When GaCuRhSc (F-43m) is calculated with r2SCAN, the occupation n_3d per Sc atom is 1.9, the mean energy of the filled scandium 3d states measured from the Fermi level is -2.58 eV, the occupation n_4d per Rh atom is 8.4, the mean energy of the filled rhodium 4d states measured from the Fermi level is -2.62 eV, the occupation n_3d per Cu atom is 9.7 and the mean energy of the filled copper 3d states measured from the Fermi level is -3.51 eV.
We ran r2SCAN+rVV10 on LiScIn2Cl6 (Fm-3m) and found that its occupation n_3d per Sc atom is 1.5, its occupation n_5s per In atom is 2.0, its indium 5s band centre (filled states only, valence band top at zero) is -1.65 eV, its occupation n_5p per In atom is 0.6, its occupation n_3p per Cl atom is 5.5 and its chlorine 3p band centre (filled states only, valence band top at zero) is -2.26 eV.